First-principles data

Compound	Symmetry	Case	Functional	Result
TaMoCo$_{6}$	P4/mmm, tetragonal	-	PBE	density of states within about 0.2 eV of the Fermi level 0.913 states/eV per atom; spin polarisation near the Fermi level 8.64 %; largest spin moment on one atom 0.270 μB
Cu$_{2}$SnMoSe$_{6}$	R3, rhombohedral	-	revPBE	density of states within about 0.2 eV of the Fermi level 0.443 states/eV per atom
PdAuAg$_{6}$	P4/mmm, tetragonal	-	PBEsol	density of states within about 0.2 eV of the Fermi level 0.234 states/eV per atom
InGaP2	P4/mmm	-	LAK	density of states within about 0.2 eV of the Fermi level 0.306 states/eV per atom
ZnGaAl	P4mm, tetragonal	-	PBE	density of states within about 0.2 eV of the Fermi level 0.349 states/eV per atom; mean Fermi velocity 12.20 10⁵ m/s
BaPbRu2O6	I-42m	-	r2SCAN	density of states within about 0.2 eV of the Fermi level 0.278 states/eV per atom; spin polarisation near the Fermi level -68.27 %; largest spin moment on one atom 1.487 μB
ZrSi$_{3}$C$_{2}$Ge$_{2}$	Pm, monoclinic	-	PBE	density of states within about 0.2 eV of the Fermi level 0.320 states/eV per atom
TaMnRuAl	F-43m	-1.5% biaxial strain in the (001) plane, other dimensions held	PBE	density of states within about 0.2 eV of the Fermi level 0.818 states/eV per atom; mean Fermi velocity 2.206 10⁵ m/s; spin polarisation near the Fermi level -85.08 %; largest spin moment on one atom 0.911 μB; energy relative to the unstrained cell 11.03 meV/atom; mean in-plane stress, positive in tension -8.508 GPa
Ag$_{3}$Cu$_{2}$NiSn$_{2}$	Pmm2, orthorhombic	(001) biaxial strain, ε = -2.25%	PBEsol	density of states within about 0.2 eV of the Fermi level 0.335 states/eV per atom; energy relative to the unstrained cell 7.387 meV/atom; mean in-plane stress, positive in tension -3.124 GPa
WTaSe$_{3}$Te	P3m1, trigonal	(0001) biaxial strain, ε = +1.2%	PBE	density of states within about 0.2 eV of the Fermi level 0.475 states/eV per atom
RbScRu$_{2}$O$_{6}$	P4/mmm, tetragonal	-	PBE	density of states within about 0.2 eV of the Fermi level 0.571 states/eV per atom
YScTe$_{2}$	R$\bar{3}$m, rhombohedral	-	SCAN	density of states within about 0.2 eV of the Fermi level 0.633 states/eV per atom; mean Fermi velocity 5.739 10⁵ m/s